Relaxed structures from a DFT study of Cu on Ga's site at the P core of the Lomer edge dislocation in GaP (F-43m)

They can include metastable forms and reference structures, such as a clean host or a free molecule. Learned potentials proposed many of the starting structures, and made any amorphous part.

The defect in the dipole's cell (CuGa279P280, charge +2), relaxed in r2SCAN:
560
Lattice="19.1433 -19.3605 -1.9294 19.1434 19.3605 1.9258 0 0 15.4207" pbc="T T T"
Ga 19.148 -17.298 -0.001
P 17.337 -15.865 -0.005
P 21.167 -15.921 -0.006
Ga 19.648 -11.776 -0.004
Ga 23.489 -11.811 -0.004
Ga 15.895 -11.671 -0.001
Ga 12.123 -11.52 0.02
P 25.489 -10.465 -0.002
P 21.586 -10.395 -0.003
P 14.061 -10.258 -0.001
P 17.81 -10.336 -0.003
P 10.206 -10.225 -0.009
Ga 8.287 -6.404 0.003
Ga 12.126 -6.404 -0.002
Ga 15.88 -6.305 -0.004
Ga 19.603 -6.222 -0.003
Ga 23.457 -6.213 -0.002
Ga 27.382 -6.134 -0.002
Ga 31.32 -6.134 -0.001
P 10.207 -5.153 0
P 6.451 -5.014 0.004
P 13.962 -5.013 -0.002
P 17.666 -4.836 -0.001
P 21.476 -4.827 -0.001
P 25.359 -4.776 -0.001
P 33.343 -4.776 0
P 29.351 -4.664 -0.001
Ga 8.994 -1.187 0
Ga 11.416 -1.187 0
Ga 5.314 -0.785 0.001
Ga 15.097 -0.784 0
Ga 1.456 -0.71 0.002
Ga 18.958 -0.71 0
Ga 22.847 -0.667 0
Ga 35.855 -0.666 -0.001
Ga 26.794 -0.583 -0.006
Ga 31.909 -0.581 -0.006
P 18.773 -18.644 1.925
Ga 21.375 -14.556 1.923
Ga 17.539 -14.509 1.924
P 23.391 -13.21 1.922
P 19.51 -13.143 1.922
P 15.776 -12.991 1.925
Ga 10.208 -8.956 1.928
Ga 14.069 -8.967 1.925
Ga 17.827 -8.997 1.923
Ga 21.601 -9.004 1.924
Ga 25.486 -9.032 1.925
P 8.273 -7.69 1.93
P 12.144 -7.69 1.926
P 15.947 -7.62 1.924
P 19.692 -7.591 1.924
P 23.531 -7.618 1.925
P 27.418 -7.572 1.926
Ga 10.205 -3.878 1.928
Ga 6.567 -3.707 1.932
Ga 13.845 -3.706 1.924
Ga 17.475 -3.479 1.926
Ga 21.299 -3.451 1.926
Ga 25.235 -3.374 1.926
Ga 33.468 -3.375 1.927
Ga 29.352 -3.229 1.925
P 8.448 -2.427 1.925
P 11.963 -2.426 1.929
P 4.907 -2.122 1.928
P 15.506 -2.121 1.928
P 19.294 -2.061 1.928
P 23.155 -2.03 1.927
P 35.547 -2.031 1.926
P 27.159 -1.928 1.927
P 31.544 -1.928 1.926
Ga 7.859 1.832 1.926
Ga 12.551 1.831 1.929
Ga 3.876 2.015 1.927
Ga 16.537 2.014 1.929
Ga 20.409 2.062 1.929
Ga 24.21 2.127 1.928
Ga 34.491 2.128 1.926
Ga 27.747 2.586 1.905
Ga 30.953 2.589 1.911
P 10.206 2.98 1.928
P 5.983 3.324 1.924
P 14.43 3.322 1.931
P 18.39 3.438 1.93
P 22.221 3.495 1.928
P 25.797 3.785 1.927
P 32.904 3.786 1.927
Ga 8.267 7.411 1.927
Ga 12.146 7.411 1.929
Ga 16.067 7.548 1.931
Ga 19.908 7.584 1.932
Ga 23.66 7.691 1.932
Ga 27.426 7.847 1.944
P 10.207 8.873 1.928
P 14.068 8.895 1.929
P 17.97 8.964 1.931
P 21.746 9.024 1.932
P 25.492 9.108 1.928
Ga 16.101 13.146 1.929
Ga 19.954 13.137 1.929
Ga 23.677 13.054 1.931
P 18.081 14.533 1.929
P 21.89 14.522 1.929
P 29.347 4.178 1.978
Ga 19.65 -11.776 3.85
Ga 12.133 -11.515 3.838
P 21.588 -10.395 3.85
P 17.812 -10.335 3.85
P 27.553 6.576 3.85
Ga 19.15 -17.299 3.852
P 17.339 -15.865 3.852
P 21.168 -15.921 3.85
Ga 23.491 -11.811 3.85
Ga 15.899 -11.67 3.85
P 25.49 -10.465 3.852
P 14.068 -10.253 3.853
P 10.211 -10.225 3.865
Ga 8.288 -6.404 3.858
Ga 12.127 -6.404 3.853
Ga 15.881 -6.305 3.851
Ga 19.604 -6.222 3.852
Ga 23.458 -6.213 3.852
Ga 27.383 -6.133 3.853
Ga 31.32 -6.133 3.853
P 10.208 -5.153 3.855
P 6.452 -5.014 3.858
P 13.963 -5.013 3.852
P 17.667 -4.836 3.853
P 21.477 -4.827 3.853
P 25.36 -4.775 3.853
P 33.342 -4.776 3.853
P 29.351 -4.662 3.853
Ga 8.994 -1.187 3.855
Ga 11.416 -1.187 3.855
Ga 5.314 -0.785 3.856
Ga 15.097 -0.784 3.855
Ga 1.455 -0.71 3.856
Ga 18.959 -0.71 3.855
Ga 22.85 -0.665 3.854
Ga 35.853 -0.665 3.853
Ga 26.805 -0.566 3.854
Ga 31.899 -0.566 3.853
P 7.417 0.511 3.852
P 12.995 0.511 3.858
P 3.506 0.668 3.853
P 16.907 0.668 3.857
P 20.786 0.716 3.856
P 24.674 0.79 3.854
P 34.029 0.79 3.852
P 28.238 1.31 3.852
P 30.467 1.31 3.856
Ga 10.207 4.45 3.855
Ga 6.145 4.711 3.853
Ga 14.268 4.71 3.858
Ga 18.182 4.804 3.858
Ga 22.021 4.851 3.857
Ga 25.758 5.112 3.852
Ga 32.946 5.109 3.855
Cu 29.351 5.294 3.853
P 8.243 5.962 3.854
P 12.171 5.962 3.856
P 16.166 6.149 3.858
P 20.049 6.216 3.859
P 23.783 6.37 3.857
P 31.152 6.573 3.858
Ga 10.208 10.32 3.855
Ga 14.072 10.328 3.856
Ga 17.957 10.355 3.858
Ga 21.731 10.363 3.858
Ga 25.491 10.393 3.857
P 16.027 11.741 3.857
P 23.611 11.739 3.857
P 12.141 11.788 3.856
P 19.865 11.768 3.857
Ga 18.259 15.909 3.856
Ga 22.081 15.879 3.856
P 20.263 17.299 3.854
P 29.361 4.178 5.728
P 18.775 -18.645 5.779
Ga 21.392 -14.554 5.778
Ga 17.573 -14.506 5.78
P 23.403 -13.208 5.777
P 19.535 -13.141 5.778
P 15.827 -12.988 5.78
Ga 14.07 -8.963 5.781
Ga 17.829 -8.996 5.778
Ga 21.603 -9.003 5.778
Ga 25.487 -9.031 5.779
Ga 10.21 -8.946 5.79
P 8.273 -7.687 5.788
P 12.147 -7.686 5.784
P 15.95 -7.619 5.778
P 19.694 -7.591 5.778
P 23.533 -7.618 5.779
P 27.419 -7.571 5.78
Ga 10.205 -3.878 5.782
Ga 6.566 -3.707 5.787
Ga 13.845 -3.707 5.779
Ga 17.476 -3.48 5.78
Ga 21.299 -3.451 5.78
Ga 25.235 -3.374 5.78
Ga 33.468 -3.376 5.78
Ga 29.352 -3.229 5.781
P 8.448 -2.428 5.781
P 11.965 -2.427 5.785
P 4.906 -2.123 5.782
P 15.507 -2.121 5.782
P 19.295 -2.061 5.782
P 23.156 -2.03 5.78
P 35.547 -2.031 5.779
P 27.16 -1.928 5.78
P 31.544 -1.929 5.78
Ga 7.859 1.832 5.78
Ga 12.552 1.832 5.784
Ga 3.876 2.015 5.781
Ga 16.537 2.014 5.784
Ga 20.41 2.062 5.782
Ga 24.213 2.128 5.781
Ga 34.495 2.127 5.779
Ga 27.752 2.591 5.795
Ga 30.958 2.584 5.804
P 10.207 2.98 5.783
P 5.984 3.324 5.779
P 14.43 3.323 5.786
P 18.392 3.438 5.787
P 22.223 3.495 5.786
P 25.8 3.787 5.78
P 32.908 3.784 5.78
Ga 8.268 7.411 5.782
Ga 12.147 7.411 5.783
Ga 16.068 7.548 5.785
Ga 19.911 7.584 5.785
Ga 23.664 7.691 5.783
Ga 27.435 7.842 5.762
P 10.208 8.873 5.782
P 14.069 8.895 5.783
P 17.971 8.963 5.784
P 21.749 9.023 5.784
P 25.499 9.103 5.783
Ga 16.101 13.147 5.783
Ga 19.954 13.137 5.784
Ga 23.678 13.054 5.785
P 18.082 14.532 5.783
P 21.891 14.522 5.782
Ga 19.161 -17.3 7.708
P 17.357 -15.865 7.707
P 21.177 -15.921 7.705
Ga 19.657 -11.773 7.705
Ga 23.495 -11.81 7.706
Ga 15.909 -11.665 7.707
Ga 12.144 -11.503 7.707
P 25.492 -10.464 7.707
P 21.594 -10.393 7.705
P 14.075 -10.251 7.709
P 17.82 -10.333 7.706
P 10.209 -10.238 7.713
Ga 8.286 -6.4 7.716
Ga 12.128 -6.401 7.711
Ga 15.883 -6.305 7.706
Ga 19.605 -6.223 7.706
Ga 23.458 -6.213 7.707
Ga 27.383 -6.134 7.708
Ga 31.321 -6.134 7.708
P 10.208 -5.152 7.711
P 6.45 -5.014 7.713
P 13.966 -5.012 7.708
P 17.669 -4.836 7.707
P 21.478 -4.827 7.707
P 25.36 -4.775 7.707
P 33.343 -4.777 7.707
P 29.352 -4.664 7.708
Ga 8.993 -1.187 7.71
Ga 11.416 -1.188 7.71
Ga 5.313 -0.785 7.71
Ga 15.097 -0.784 7.709
Ga 1.456 -0.711 7.71
Ga 18.957 -0.71 7.709
Ga 22.847 -0.667 7.708
Ga 35.856 -0.668 7.707
Ga 26.795 -0.58 7.712
Ga 31.909 -0.584 7.713
P 7.417 0.511 7.707
P 12.995 0.511 7.714
P 3.507 0.668 7.708
P 16.906 0.669 7.713
P 20.784 0.717 7.711
P 24.671 0.79 7.71
P 34.032 0.788 7.708
P 28.237 1.287 7.722
P 30.468 1.282 7.728
Ga 10.207 4.45 7.71
Ga 6.152 4.711 7.707
Ga 14.263 4.71 7.713
Ga 18.167 4.806 7.713
Ga 21.988 4.854 7.713
Ga 25.678 5.102 7.708
Ga 33.028 5.102 7.707
Ga 29.356 5.325 7.687
P 8.247 5.963 7.709
P 12.168 5.962 7.711
P 16.156 6.15 7.713
P 20.025 6.218 7.714
P 23.736 6.372 7.713
P 27.44 6.58 7.705
P 31.268 6.583 7.707
Ga 10.208 10.32 7.71
Ga 14.072 10.328 7.71
Ga 17.957 10.355 7.712
Ga 21.731 10.363 7.712
Ga 25.492 10.396 7.711
P 16.026 11.741 7.71
P 23.611 11.738 7.71
P 12.141 11.788 7.71
P 19.865 11.767 7.71
Ga 18.259 15.908 7.71
Ga 22.08 15.879 7.71
P 20.262 17.298 7.708
P 18.777 -18.646 9.635
Ga 21.394 -14.553 9.633
Ga 17.578 -14.506 9.634
P 23.405 -13.208 9.633
P 19.539 -13.139 9.633
P 15.83 -12.988 9.635
Ga 10.208 -8.951 9.639
Ga 14.074 -8.961 9.636
Ga 17.832 -8.994 9.634
Ga 21.604 -9.003 9.634
Ga 25.488 -9.031 9.635
P 8.272 -7.69 9.64
P 12.145 -7.69 9.637
P 15.952 -7.618 9.635
P 19.697 -7.589 9.635
P 23.534 -7.618 9.634
P 27.419 -7.572 9.635
Ga 10.205 -3.876 9.638
Ga 6.564 -3.706 9.642
Ga 13.846 -3.706 9.634
Ga 17.475 -3.481 9.635
Ga 21.298 -3.453 9.635
Ga 25.231 -3.38 9.636
Ga 33.472 -3.382 9.638
Ga 29.352 -3.235 9.637
P 8.446 -2.427 9.635
P 11.965 -2.427 9.639
P 4.904 -2.122 9.637
P 15.508 -2.12 9.638
P 19.294 -2.061 9.637
P 23.154 -2.031 9.636
P 35.548 -2.033 9.635
P 27.156 -1.937 9.638
P 31.548 -1.939 9.639
Ga 7.861 1.831 9.636
Ga 12.549 1.832 9.64
Ga 3.881 2.014 9.636
Ga 16.532 2.014 9.64
Ga 20.398 2.061 9.639
Ga 24.188 2.121 9.638
Ga 34.516 2.121 9.635
Ga 27.708 2.573 9.639
Ga 30.997 2.572 9.643
P 10.207 2.979 9.638
P 5.988 3.324 9.634
P 14.426 3.323 9.641
P 18.381 3.439 9.641
P 22.204 3.495 9.641
P 25.767 3.778 9.636
P 32.937 3.778 9.635
P 29.353 4.125 9.642
Ga 8.27 7.411 9.637
Ga 12.146 7.411 9.638
Ga 16.064 7.549 9.64
Ga 19.902 7.587 9.641
Ga 23.652 7.695 9.639
Ga 27.419 7.856 9.631
P 10.208 8.874 9.637
P 14.066 8.896 9.639
P 17.965 8.966 9.64
P 21.74 9.027 9.641
P 25.488 9.108 9.639
Ga 16.101 13.146 9.638
Ga 19.953 13.136 9.638
Ga 23.676 13.054 9.64
P 18.081 14.532 9.637
P 21.89 14.521 9.636
Ga 19.16 -17.3 11.562
P 17.356 -15.865 11.561
P 21.177 -15.921 11.56
Ga 19.656 -11.773 11.561
Ga 23.494 -11.81 11.561
Ga 15.908 -11.666 11.563
Ga 12.142 -11.505 11.571
P 25.492 -10.464 11.563
P 21.593 -10.393 11.561
P 14.072 -10.253 11.564
P 17.819 -10.333 11.561
P 10.208 -10.238 11.564
Ga 8.285 -6.4 11.567
Ga 12.127 -6.4 11.561
Ga 15.881 -6.306 11.563
Ga 19.604 -6.223 11.563
Ga 23.456 -6.215 11.563
Ga 27.382 -6.136 11.564
Ga 31.321 -6.136 11.564
P 10.207 -5.152 11.565
P 6.448 -5.013 11.568
P 13.965 -5.012 11.563
P 17.667 -4.837 11.565
P 21.477 -4.827 11.564
P 25.358 -4.779 11.563
P 33.344 -4.78 11.565
P 29.351 -4.667 11.564
Ga 8.994 -1.188 11.565
Ga 11.416 -1.188 11.565
Ga 5.314 -0.786 11.566
Ga 15.096 -0.785 11.565
Ga 1.458 -0.713 11.566
Ga 18.956 -0.712 11.565
Ga 22.844 -0.67 11.565
Ga 35.858 -0.67 11.563
Ga 26.792 -0.582 11.564
Ga 31.912 -0.582 11.563
P 7.418 0.511 11.562
P 12.994 0.511 11.568
P 3.509 0.668 11.563
P 16.904 0.668 11.568
P 20.781 0.715 11.567
P 24.667 0.787 11.565
P 34.036 0.788 11.562
P 28.232 1.29 11.563
P 30.471 1.29 11.566
Ga 10.207 4.451 11.565
Ga 6.153 4.712 11.562
Ga 14.261 4.711 11.568
Ga 18.163 4.807 11.568
Ga 21.982 4.855 11.568
Ga 25.668 5.096 11.565
Ga 33.036 5.096 11.563
Ga 29.352 5.367 11.564
P 8.247 5.963 11.565
P 12.167 5.963 11.566
P 16.153 6.151 11.568
P 20.02 6.22 11.569
P 23.729 6.372 11.567
P 27.424 6.583 11.564
P 31.28 6.583 11.564
Ga 10.208 10.32 11.565
Ga 14.071 10.329 11.566
Ga 17.954 10.356 11.567
Ga 21.726 10.366 11.568
Ga 25.485 10.4 11.566
P 16.025 11.741 11.566
P 23.607 11.742 11.567
P 12.14 11.788 11.565
P 19.861 11.769 11.567
Ga 18.26 15.907 11.565
Ga 22.08 15.878 11.565
P 20.262 17.298 11.563
P 18.774 -18.643 13.491
Ga 21.39 -14.554 13.488
Ga 17.571 -14.506 13.488
P 23.402 -13.209 13.488
P 19.534 -13.141 13.488
P 15.824 -12.989 13.489
Ga 14.066 -8.965 13.492
Ga 17.827 -8.997 13.49
Ga 21.601 -9.004 13.49
Ga 25.486 -9.032 13.491
Ga 10.206 -8.946 13.487
P 8.27 -7.686 13.493
P 12.144 -7.686 13.489
P 15.947 -7.621 13.492
P 19.693 -7.591 13.491
P 23.531 -7.619 13.492
P 27.418 -7.573 13.492
Ga 10.205 -3.878 13.495
Ga 6.566 -3.707 13.498
Ga 13.845 -3.706 13.49
Ga 17.475 -3.48 13.492
Ga 21.298 -3.452 13.492
Ga 25.231 -3.381 13.49
Ga 33.472 -3.38 13.491
Ga 29.352 -3.234 13.491
P 8.447 -2.427 13.491
P 11.964 -2.427 13.494
P 4.905 -2.122 13.494
P 15.506 -2.121 13.493
P 19.294 -2.061 13.494
P 23.154 -2.031 13.493
P 35.548 -2.031 13.492
P 27.155 -1.938 13.489
P 31.547 -1.937 13.49
Ga 7.862 1.832 13.491
Ga 12.549 1.832 13.495
Ga 3.881 2.014 13.491
Ga 16.531 2.014 13.495
Ga 20.398 2.061 13.494
Ga 24.188 2.121 13.493
Ga 34.515 2.121 13.49
Ga 27.706 2.572 13.485
Ga 30.996 2.573 13.489
P 10.206 2.98 13.493
P 5.988 3.324 13.489
P 14.425 3.323 13.496
P 18.381 3.439 13.496
P 22.203 3.495 13.495
P 25.766 3.778 13.493
P 32.936 3.778 13.492
P 29.351 4.124 13.486
Ga 8.269 7.411 13.493
Ga 12.145 7.411 13.494
Ga 16.063 7.549 13.496
Ga 19.901 7.587 13.496
Ga 23.65 7.695 13.495
Ga 27.416 7.857 13.496
P 10.207 8.874 13.493
P 14.066 8.896 13.494
P 17.964 8.966 13.496
P 21.739 9.027 13.496
P 25.486 9.11 13.493
Ga 16.102 13.144 13.495
Ga 19.952 13.137 13.495
Ga 23.674 13.055 13.496
P 18.081 14.533 13.494
P 21.888 14.523 13.494
P 7.418 0.511 15.417
P 12.995 0.511 15.424
P 3.507 0.669 15.418
P 16.906 0.669 15.423
P 20.784 0.717 15.422
P 24.671 0.788 15.42
P 34.032 0.79 15.418
P 28.236 1.283 15.401
P 30.467 1.286 15.405
Ga 10.207 4.451 15.421
Ga 6.151 4.711 15.418
Ga 14.262 4.71 15.423
Ga 18.166 4.806 15.423
Ga 21.986 4.855 15.422
Ga 25.676 5.102 15.421
Ga 33.025 5.101 15.42
Ga 29.348 5.325 15.44
P 8.246 5.963 15.42
P 12.167 5.963 15.422
P 16.155 6.15 15.424
P 20.023 6.219 15.424
P 23.733 6.372 15.422
P 27.436 6.583 15.422
P 31.264 6.58 15.423
Ga 10.207 10.319 15.421
Ga 14.072 10.328 15.422
Ga 17.956 10.355 15.424
Ga 21.729 10.364 15.424
Ga 25.488 10.399 15.421
P 16.026 11.741 15.423
P 23.608 11.741 15.424
P 12.14 11.788 15.422
P 19.863 11.768 15.423
Ga 18.26 15.908 15.422
Ga 22.08 15.879 15.422
P 20.263 17.299 15.42
